DFT results

At the mBJ level, pyrite-type GeN2 (Pa-3) shows a hole mass (harmonic mean over directions) of 0.550 m_e and a median energy of the optical transitions of 9.826 eV.
According to GGA-PBEsol, Rb2MnCl6 (Fm-3m) (spins up-up-down-down) has a largest spin moment on one atom of 2.839 μB and an energy relative to the parallel start of -5.156 meV per Mn atom.